hexagonal PtLi (P-6m2), neutral platinum-site vacancy (V(Pt)), 36 atoms per supercell
functional: DFT (PBE)
mean outward shift of the defect site's first shell of neighbours: -0.033 Å
largest shift of a host atom: 0.068 Å

rhombohedral Ti₄C₃N (R-3m), neutral titanium-site vacancy (V(Ti)) (next to 3 C and 3 N), 32 atoms per supercell
functional: DFT (PBE)
mean outward shift of the defect site's first shell of neighbours: 0.073 Å
largest shift of a host atom: 0.100 Å

LiCu2P2 (I4/mmm), neutral P-on-Li antisite, 25-atom cell
functional: DFT (PBE)
mean outward shift of the defect site's first shell of neighbours: 0.027 Å
largest shift of a host atom: 0.401 Å

hexagonal InNbScC (P-6m2), neutral carbon-site vacancy (V(C)), 32 atoms per supercell
functional: DFT (PBEsol)
mean outward shift of the defect site's first shell of neighbours: 0.052 Å
largest shift of a host atom: 0.063 Å

rhombohedral WTiCAl (R3m), neutral carbon-site vacancy (V(C)), 28 atoms per supercell
functional: DFT (PBE)
mean outward shift of the defect site's first shell of neighbours: -0.038 Å
largest shift of a host atom: 0.073 Å

tetragonal Ti₄LaSr₂NaO₁₂ (P-42m), neutral titanium antisite on the strontium site (Ti(Sr)) (20-fold site), 40 atoms per supercell
functional: DFT (PBE)
mean outward shift of the defect site's first shell of neighbours: -0.067 Å
largest shift of a host atom: 0.657 Å

Ge7Si3 (Cm), neutral Ge vacancy (site 6 of 7), 30-atom cell
functional: DFT (PBEsol)
mean outward shift of the defect site's first shell of neighbours: -0.439 Å
largest shift of a host atom: 0.493 Å

trigonal Hf₂Se₃Te (P3m1), neutral tellurium-site vacancy (V(Te)), 24 atoms per supercell
functional: PBE+D3(BJ)
mean outward shift of the defect site's first shell of neighbours: -0.002 Å
largest shift of a host atom: 0.037 Å

monoclinic Al₃Ga₂PSb₄ (Cm), neutral antimony antisite on the aluminum site (Sb(Al)) (next to 3 P and 1 Sb), 30 atoms per supercell
functional: r2SCAN meta-GGA
mean outward shift of the defect site's first shell of neighbours: 0.241 Å
largest shift of a host atom: 0.334 Å

monoclinic AlGa₂As₃ (Cm), neutral arsenic antisite on the gallium site (As(Ga)), -1% biaxial strain in the (001) plane, 30-atom supercell
functional: DFT (PBEsol)
mean outward shift of the defect site's first shell of neighbours: 0.123 Å
largest shift of a host atom: 0.142 Å

trigonal AlGaNAs (P3m1), neutral arsenic-site vacancy (V(As)) (next to 3 Al and 1 Ga), 32 atoms per supercell
functional: r2SCAN meta-GGA
mean outward shift of the defect site's first shell of neighbours: -0.082 Å
largest shift of a host atom: 0.586 Å

trigonal ZnCdS₂ (P3m1), neutral cadmium-site vacancy (V(Cd)) (site 4 of 4), 48 atoms per supercell
functional: DFT (PBE)
mean outward shift of the defect site's first shell of neighbours: -0.160 Å
largest shift of a host atom: 0.220 Å